DFT results

With BLYP, we obtain for MgSiO3 (space group R32, No. 155) (remark: doubtful: it includes the strain energy of another functional's geometry) a formation energy per atom of -2.62 eV atom⁻¹. In experiments on MgSiO3 (enstatite, Pbca), the formation enthalpy is -1547.8 kJ/mol (298 K).
Calculations on ordered Mg0.5Hg0.5PbAs1.5P0.5 (space group P1, No. 1) with DFT-LDA (remark: doubtful: it includes the strain energy of another functional's geometry) yield a formation energy per atom of 0.02 eV atom⁻¹.
Calculations on Ba2P2O7 (space group C2/m, No. 12) with DFT (PBEsol) yield a formation energy per atom of -2.77 eV atom⁻¹.
With HSE06 hybrid DFT, we obtain for Al6CuAg3 (space group P-3m1, No. 164) (remark: doubtful: it includes the strain energy of another functional's geometry) a formation energy per atom of -0.06 eV atom⁻¹.
With HSE06 hybrid DFT, we obtain for ZrWSi2 (space group P21/m, No. 11) a formation energy per atom of -0.45 eV atom⁻¹.
With SCAN, we obtain for Pd5MgAs (space group P4/mmm, No. 123) (remark: doubtful: it includes the strain energy of another functional's geometry) a formation energy per atom of -0.58 eV atom⁻¹.
With r2SCAN meta-GGA, we obtain for TlHgCuTe3 (space group Cm, No. 8) a formation energy per atom of -0.18 eV atom⁻¹.
Calculations on SnInAg8Au2 (space group Cm, No. 8) with DFT (PBEsol) yield a formation energy per atom of -0.03 eV atom⁻¹.
Calculations on ordered Mg0.25Cd0.25Zn0.5S (space group I-42m, No. 121) with BLYP yield a formation energy per atom of -1.13 eV atom⁻¹.
With DFT (PBEsol), we obtain for TiMo3B4 (space group Pmm2) a formation energy per atom of -0.72 eV atom⁻¹.
Calculations on Zr5Sc (space group P-62m, No. 189) with HSE06 hybrid DFT yield a formation energy per atom of -0.03 eV atom⁻¹.
With HSE06 hybrid DFT, we obtain for SnPb7S8 (space group Fm-3m, No. 225) a formation energy per atom of -0.54 eV atom⁻¹.
With r2SCAN meta-GGA, we obtain for Ca3Pt4Zn (space group I4/mmm) a formation energy per atom of -0.74 eV atom⁻¹.
Calculations on In2CdBa2O6 (space group C2/m, No. 12) with MACE-MPA-0 (machine-learned potential) yield a formation energy per atom of -1.77 eV atom⁻¹.
With MACE-MPA-0+D3(BJ) (machine-learned potential), we obtain for PbSnHfBa3O9 (space group P3m1, No. 156) a formation energy per atom of -2.68 eV atom⁻¹.
Calculations on Pb2RuCaO6 (space group R-3, No. 148) with revTPSS (remark: doubtful: it includes the strain energy of another functional's geometry) yield a formation energy per atom of -1.41 eV atom⁻¹.
With SevenNet-l3i5 (machine-learned potential), we obtain for FeRh2Sb (space group I4/mmm) a formation energy per atom of -0.26 eV atom⁻¹.
Calculations on Al2Ga3InP6 (space group P3m1, No. 156) with r2SCAN+D4 (remark: doubtful: it includes the strain energy of another functional's geometry) yield a formation energy per atom of -0.53 eV atom⁻¹.
Calculations on PbCsBr3 (space group Cmcm, No. 63) with SOGGA yield a formation energy per atom of -1.39 eV atom⁻¹.
With DFT (PBEsol), we obtain for V2CGe (space group P63/mmc) a formation energy per atom of -0.59 eV atom⁻¹.
With DFT (PBEsol), we obtain for Ac3KCs2Te6 (space group C2/m, No. 12) a formation energy per atom of -1.46 eV atom⁻¹.
Calculations on SnCu6TeSe4S4 (space group Imm2, No. 44) with DFT-LDA (remark: doubtful: it includes the strain energy of another functional's geometry) yield a formation energy per atom of -0.13 eV atom⁻¹.
With RPA@r2SCAN, we obtain for B4PAsSb2 (space group Pmm2, No. 25) a formation energy per atom of 0.05 eV atom⁻¹.
With rVV10, we obtain for PtZrHfSe3STe2 (space group Cm, No. 8) a formation energy per atom of -0.83 eV atom⁻¹.